Computed values

Compound, Symmetry, System, Functional, Average DOS within approximately ±0.4 eV of the Fermi level [states/eV per atom], Near-EF spin polarization [%], Total spin moment per cell [μ_B], Largest atomic spin magnetic moment [μ_B]
AgMnTiS4, Imma, "neutral Mn interstitial, 28-atom cell", MGGAC, 0.306, -7.26, 5.029, 4.222